Simulation summary

anatase (titania), Cr at the Ti position, charge -1, spin 3/2, about D2d symmetry, nucleus: Ti with 6 O at 1.90 to 2.01 Å, 3.01 Å from the atom with the most spin, mean of 4 alike by DD-PBE0 on HSE06 geometries (remark: hardly checked against measurements for such a metal) → ⁴⁷Ti isotropic hyperfine coupling constant -1.10 MHz, axial component of the ⁴⁷Ti hyperfine tensor, (A∥ − a_iso)/2 -0.18 MHz
tetragonal strontium titanium oxide, Re at the Ti position, charge +1, spin 1, about C1 symmetry, nucleus: Ti with 6 O at 1.90 to 2.00 Å, 3.91 Å from the atom with the most spin by r2SCAN on HSE06 geometries (remark: hardly checked against measurements for such a metal; some of the distortion may be the host's own; in a test radical the isotropic part was over 25% off the all-electron value) → ⁴⁷Ti isotropic hyperfine coupling constant 1.12 MHz, axial component of the ⁴⁷Ti hyperfine tensor, (A∥ − a_iso)/2 -0.24 MHz
tetragonal hafnium orthosilicate (space group I4₁/amd), Ti-P pair (Ti_Hf–P_Si), charge 0, spin 1/2, about C2v symmetry, nucleus: Ti with 8 O at 2.08 to 2.63 Å, part of the defect and with the most spin by DD-PBE0 on HSE06 geometries (remark: transition-metal guests' couplings missed their lab check; much of the isotropic part may be the PAW potential's error; the orbital term is left out, and may be large) → ⁴⁷Ti isotropic hyperfine coupling constant 49.3 MHz
monoclinic HfO2 (space group P21/c), Al on Hf's site next to Ti on Hf's site, charge 0, spin 1/2, about C1 symmetry, nucleus: Ti with 7 O at 1.89 to 2.31 Å, part of the defect, 2.24 Å from the atom with the most spin by HSE (remark: transition-metal guests' couplings missed their lab check; a lower, rearranged state exists) → ⁴⁷Ti isotropic hyperfine coupling constant 2.30 MHz, axial component of the ⁴⁷Ti hyperfine tensor, (A∥ − a_iso)/2 -0.11 MHz
4H-carborundum, Ti-S pair (Ti_Si–S_C), 4H polytype, charge +1, spin 1/2, on the quasi-cubic site of C and the quasi-cubic site of Si, about Cs symmetry, nucleus: Ti with 4 C at 1.97 to 2.40 Å, 1 S at 2.39 Å and 1 Si at 2.64 Å, part of the defect and with the most spin by HSE (remark: transition-metal guests' couplings missed their lab check; not fully relaxed; much of the isotropic part may be the PAW potential's error; the orbital term is left out, and may be large) → ⁴⁷Ti isotropic hyperfine coupling constant 33.9 MHz
monoclinic zirconium oxide, vacancy-Ti pair (v_O–Ti_Zr), charge 0, spin 1, on the O site with 3 Zr at a mean 2.09 Å, about C1 symmetry, nucleus: Ti with 6 O at 2.04 to 2.28 Å, part of the defect and with the most spin by DD-PBE0 on HSE06 geometries (remark: transition-metal guests' couplings missed their lab check; much of the isotropic part may be the PAW potential's error; the orbital term is left out, and may be large) → ⁴⁷Ti isotropic hyperfine coupling constant 13.1 MHz